Calculated properties

When V2WFe4Ga in Pmmm is calculated with GGA-PBEsol, the volume is 11.9 Å³/atom. We ran HSE06 hybrid DFT on the point defect Vac_V^{0} (site 1 of 2) in monoclinic TaNb5V2C4 in Pm (24-atom cell) and found that its density of states within about 0.4 eV of the Fermi level is 0.378 states/eV per atom.